| crystal | symmetry | method | r2SCAN gap with the coupling [eV] |
|---|---|---|---|
| SrCaLaSbO₆ | P1̄ | r²SCAN + spin-orbit coupling | 4.32 |